Formula & Functional & Remark & Activation barrier with respect to the separately adsorbed reactants [eV] \\
\hline
surface reaction IrF$_5$* + AlH$_3$F* ⟶ IrHF$_5$* + AlH$_2$F* on the Al/Ir-terminated IrAl(110) slab & rev-vdW-DF2 & this method missed its lab check; only an estimate, as no saddle converged & 1.09 \\